At the r2SCAN+rVV10 level, Y2CoGa8 in P4/mmm shows an E_f of -0.51 eV atom⁻¹.

According to r²SCAN, C3 Nb2 Ta3 Ti1 in Cm has a DOS within ~0.2 eV of E_F of 0.351 states/eV per atom.